Calculated properties

Calculations on a (001)-oriented surface of BiInTe (Pnma) (terminated by Te over Bi, In and Te) with r2SCAN+rVV10 yield a directionally averaged tensile surface stress of 0.2 N/m.
With r2SCAN, we obtain for a neutral vacant oxygen site (VO) in Ba3CaO9Ru2 (P-3m1) (6i site at (0.18, 0.82, 0.69), O-rich conditions) an E_form of 3.80 eV.
With r2SCAN+rVV10 with HSE06 band edges, we obtain for S on W's site in W2SeS3 (Pm) (site 1b at 0.49 0.5 1.0) a number of unpaired spins in charge state 0 of 0.00, a number of unpaired spins in charge state -1 of 1 and a number of unpaired spins in charge state -2 of 0.00.
With HSE06, we obtain for the phosphorus-chlorine pair (PTe–ClTe) in cadmium(II) telluride (remark: the host may rearrange around Cl_Te–P_Te(+2); shallow levels aren't counted) a most positive stable charge state of 2 e.